DFT results

bixbyite In2O3, defect pair of nitrogen substituting for oxygen and zinc substituting for indium, charge +3, spin 1/2, on the In site with 6 O at a mean 2.19 Å, about C1 symmetry, nucleus: In with 5 O at 2.07 to 2.17 Å, 3.69 Å from the atom with the most spin by r2SCAN on HSE06 geometries (remark: the sign means little, as η is near 1) -> quadrupole coupling eQVzz/h of ¹¹⁵In -181 MHz
InGaZnO4 in P2/m, interstitial N, Ga and Zn ordered in rows, charge 0, spin 1/2, about Cs symmetry, nucleus: In with 6 O at 2.11 to 2.26 Å, 2.93 Å from the atom with the most spin, mean of 2 alike by PBEsol on HSE06 geometries -> quadrupole coupling eQVzz/h of ¹¹⁵In 184 MHz, net spin on the atom (in its Voronoi cell) 0.012 electrons